Calculated properties

Calculations on gas-phase DEA to SiCl2(py) forming SiCl(py)⁻ + Cl (py: pyridine) with CCSD(T)//ωB97X-D3(BJ) (remark: not checked against measurements) yield a thermochemical threshold at 0 K of 3.16 eV.

With RPBE on rescaled r2SCAN geometries, we obtain for a freestanding 1.32-nm-thick (110)-oriented thin film of Os2Al3 (I4/mmm) (6 atomic layers, 300 K, current along [1-1-1]) (remark: not checked against measurements) a width-normalised ballistic conductance for a chemical potential shift of -0.2 eV of 8.01 G₀/nm, a width-normalised ballistic conductance for a chemical potential shift of -0.1 eV of 8.29 G₀/nm, a width-normalised ballistic conductance for a chemical potential shift of +0.1 eV of 5.56 G₀/nm and a width-normalised ballistic conductance for a chemical potential shift of +0.2 eV of 5.21 G₀/nm.

Calculations on the Ti-Si pair (Ti_Hf–Si_Hf) in zircon-type hafnium silicate (in its lowest form at each charge) with HSE (remark: not checked against measurements) yield a (+1/0) donor level above the valence band of 0.82 eV, a pressure coefficient of the energy separation from the VBM up to the (+1/0) level of 10 meV/GPa and a pressure coefficient of EC − ε(+1/0) of 15 meV/GPa.

Calculations on the reaction Ru(C2H5)Cp(CO)2* → Ru(C2H5)Cp(CO)* + CO* on Ru(0001) precovered with 7.5 CO per nm² (1.59 nm² cell) with optB88-vdW//rev-vdW-DF2 (remark: the same calculation in rev-vdW-DF2 missed its lab check on clean surfaces' barriers) yield an Ea from the adsorbed reactant of 0.37 eV, a TS energy vs. gas-phase reactant of -1.92 eV and an ETS(covered) − ETS(clean), both relative to the gas phase of 0.67 eV.

With r2SCAN ΔSCF on r2SCAN+rVV10 geometries, we obtain for a C atom (in C7H17HfN2O2; bonded to 3 H and N; one of 2 alike) of the adsorbed product of the step O-Hf(NEtMe)3* + HCOOH → O-Hf(NEtMe)2(O2CH)* + HNEtMe (earlier: Hf(NEtMe)4 binds at O-H and loses NEtMe as HNEtMe) on α-cristobalite SiO2(101) with 4.9 single silanols per nm² (coverage 0.61 per nm²) (remark: not checked against measurements; the product may have lower forms) a C 1s core-level shift (CLS) vs. C bonded to 3 H and N in gas-phase TEMAH, averaged over 4 such atoms of 0.01 eV, an initial-state C 1s chemical shift relative to C bonded to 3 H and N in gaseous Hf(NEtMe)4, averaged over 4 such sites of 0.55 eV and a ΔBE_final(C 1s) vs. gas-phase TEMAHf, C with 3 H and N neighbours, mean over 4 such atoms of -0.54 eV.

Calculations on holmium-doped Hf0.5Zr0.5O2 in the polar Pca2_1 phase, Ho on 12.5% of cation sites with compensating V_O on 3.12% of O sites (stress-free, one quasi-random Hf14Zr14Ho4O62 cell, single domain, axis 1 the long one and 3 along the polarization as counted from fluorite) with HSE (remark: not checked against measurements) yield a C11 of 315 GPa, a C22 of 386 GPa, a C33 of 389 GPa, a C23 of 130 GPa, a C13 of 101 GPa and a C12 of 133 GPa.

With r²SCAN, we obtain for Ir migration by the vacancy mechanism in TiSi2 (Cmcm) (on Si's site, paired with a vacancy of Si, axes a < c < b) (remark: not checked against measurements; activation energies built on it missed their lab check) an Em in the (010) plane of 1.29 eV, an Em (3D), upper bound of 2.61 eV and a highest saddle-point energy for solute jumps, relative to the most stable solute–vacancy pair of 1.29 eV.

Calculations on the reaction Zr(C2H5)2* + F* + Zn(C2H5)2(g) → Zr(C2H5)3* + ZnF(C2H5)(g) at a top Zr atom (originally bonded to 6 F) on β-ZrF4 (-111) surface (1.80 nm² cell) with r2SCAN+rVV10 (remark: not checked against measurements) yield a reaction energy for uptake of the ligand of 2.01 eV.